Simulation summary

compound	space group	case	functional	remark	surface formation energy [J m-2]
BaPd2Ge	R-3m	(11-20) surface, 13.1 Å film	PET-OMAD-S (machine-learned potential)	-	0.86
Hf6FeNi	I4/mmm	(100) surface, 11.2 Å film	DFT (PBEsol)	-	1.85
orthorhombic ScIrAl2 (0 0 1)	Cmcm, #63	14.0 Å film	TM	doubtful: it includes the strain energy of another functional's geometry	1.96
K2TlVSe4	I-42m	(100) surface, 7.8 Å film	DFT (PBEsol)	-	0.18
orthorhombic Mo6Ag (0 1 0)	Fmmm, #69	8.8 Å film	DFT (PBEsol)	-	2.69
hexagonal SrNiCuSi (11-20)	P-6m2, #187	10.1 Å film	GAM	doubtful: it includes the strain energy of another functional's geometry	1.08
orthorhombic Li2O (lithium oxide)	Pnma, #62	(0 0 1) surface, 14.6 Å film	r2SCAN meta-GGA	-	0.72
Rh5Ni4	I4/mmm	(001) surface, 5.5 Å film	PET-OMat-S (machine-learned potential)	-	2.24
orthorhombic Si2CGe (1 0 0)	Fmm2, #42	5.2 Å film	HSE06 hybrid DFT	doubtful: it includes the strain energy of another functional's geometry	1.31
triclinic Mg2Pb2Se3Te (0 1 0)	P1, #1	4.2 Å film	PET-MAD-S 1.6 (machine-learned potential)	-	0.24
monoclinic BaIn4Sb2 (0 1 0)	C2/m, #12	12.7 Å film	PET-MAD-S 1.6 (machine-learned potential)	-	0.36
monoclinic La8AgCu2 (1 1 0)	C2/m, #12	14.9 Å film	DFT (PBEsol)	-	0.97
monoclinic Ga3Al2As3Sb2 (0 1 0)	Cm, #8	4.1 Å film	PET-MAD-S 1.6 (machine-learned potential)	-	0.55
PbCd2Se3	C2/c	(010) surface, 18.5 Å film	r2SCAN+rVV10	-	0.52
orthorhombic RhNi3Si2 (1 1 0)	Pmc2_1, #26	9.6 Å film	DFT (PBEsol)	-	2.69
tetragonal CsMgBi (1 0 0)	P4/nmm, #129	5.0 Å film	TM	doubtful: it includes the strain energy of another functional's geometry	0.38
orthorhombic Ti2NbPt3 (0 0 1)	Imma, #74	11.8 Å film	r2SCAN meta-GGA	-	2.46
tetragonal Hf2Ge (1 0 1)	I4/mcm, #140	10.2 Å film	PET-OMAD-S (machine-learned potential)	-	2.02
monoclinic InGa4As4Sb (0 1 0)	Cm, #8	4.1 Å film	r2SCAN+SOC	doubtful: it includes the strain energy of another functional's geometry	0.50
tetragonal GaAl2AsSb2 (1 0 0)	I-4m2, #119	4.2 Å film	HISS	doubtful: it includes the strain energy of another functional's geometry	0.57
MoGaO3	C2/c	(001) surface, 7.8 Å film	DFT (PBEsol)	not the ground state	0.52
tetragonal Sc5RhGa4 (1 1 0)	P4/mmm, #123	9.3 Å film	MACE-MPA-0 (machine-learned potential)	-	1.21
CsRbBi2S4	C2	(100) surface, 15.7 Å film	PET-MAD-S 1.6 (machine-learned potential)	-	0.21
Ti6SnSb2	P-62m	(10-10) surface, 18.6 Å film	r2SCAN meta-GGA	-	1.63
tetragonal TiNb (1 1 0)	P4/mmm, #123	14.5 Å film	HSE06 hybrid DFT	doubtful: it includes the strain energy of another functional's geometry	2.21
TaRu3Ge2	P4/mmm	(101) surface, 11.4 Å film	r2SCAN meta-GGA	-	1.92
orthorhombic V3B4 (0 1 0)	Immm, #71	4.5 Å film	r2SCAN meta-GGA	-	4.32
cubic Rh3Ga (1 1 1)	Pm-3m, #221	13.1 Å film	OFR2	doubtful: it includes the strain energy of another functional's geometry	1.69
tetragonal ScZr4In5 (1 1 0)	P4/mmm, #123	8.8 Å film	r2SCAN meta-GGA	-	1.29
monoclinic Pt5PdCu6 (0 0 1)	P2/m, #10	13.0 Å film	r2SCAN meta-GGA	-	1.58
tetragonal ScZr4N4 (0 0 1)	I4/m, #87	9.1 Å film	HSE06 hybrid DFT	doubtful: it includes the strain energy of another functional's geometry	1.54
Al2B2P3As	P3m1	(11-20) surface, 3.5 Å film	r2SCAN meta-GGA	-	0.37